Simulation summary

Within GGA-PBEsol, RbCdYCl6 (P312) is found to have a bulk modulus of 15 GPa. Within PET-OMat-S (machine-learned potential), the Co-Ir-Ni compound Co4Ir2Ni3 (C2/m, No. 12) is found to have a bulk modulus of 146 GPa. mercury zinc sulfide (HgZn2S3) (P63mc, No. 186) was studied in Stillinger-Weber (force field), where its bulk modulus equals 86 GPa. Within GGA-PBEsol, the Cd-Ag-Cu compound CdAgCu (I4mm, No. 107) is found to have a bulk modulus of 112 GPa. vanadium niobium molybdenum phosphide (VNbMoP3) (R3, No. 146) was studied in GGA-PBEsol, where its bulk modulus equals 206 GPa. PtH2Br2 (Cmmm, No. 65) was studied in rVV10, where its bulk modulus equals 27 GPa. Ag2HgSiTe4 (Pmn21, No. 31) was studied in GGA-PBEsol, where its bulk modulus equals 47 GPa. Within EAM (force field), CoPdCu (Imm2) is found to have a bulk modulus of 148 GPa.